Computed values

CuLi$_{3}$S$_{3}$Sr (space group R3m)
functional: r2SCAN
heat of formation: -1.49 eV per atom

BaHgSnTe$_{4}$(120) surface (space group Fdd2)
functional: r2SCAN+rVV10
remark: may be polar
surface energy γ: 0.43 J m⁻²

Rh$_{2}$S$_{6}$SiZn (space group Imm2)
functional: r2SCAN+rVV10
total magnetic moment per atom: 0.00 Bohr magnetons per atom

Bi$_{6}$Cl$_{6}$NiO$_{12}$Sr$_{5}$ (space group Amm2)
functional: HSE06
calculated smallest valence-to-conduction band separation at the same k-point: 3.46 eV

Co$_{2}$CrSi$_{2}$V(11$\bar{2}$) surface (space group P2$_{1}$/m)
functional: r2SCAN
WF: 4.60 eV

Co$_{3}$LaNd (space group Cmc2$_{1}$)
functional: r2SCAN
remark: 4f moments left out
total magnetic moment per atom: 0.00 Bohr magnetons per atom

CGa$_{2}$ (space group P2$_{1}$/m)
functional: r2SCAN
calculated band gap: 0.00 eV

FeNi$_{2}$O$_{6}$Sb (space group R3)
functional: r2SCAN+U
volume per atom: 10.6 Å^3/atom

As$_{2}$Be$_{2}$O$_{7}$ (space group Cmmm)
functional: PBEsol
heat of formation: -1.71 eV per atom

AgCoGe$_{2}$Sn (space group I4/mmm)
functional: r2SCAN
remark: the magnetic order is undecided
total magnetic moment per atom: 0.00 Bohr magnetons per atom

F$_{3}$TlV (space group P6$_{3}$mc)
functional: r2SCAN
total magnetic moment per atom: 0.00 Bohr magnetons per atom

N$_{4}$SiZr$_{2}$ (space group Fd$\bar{3}$m)
functional: r2SCAN
volume per atom: 11.8 Å^3/atom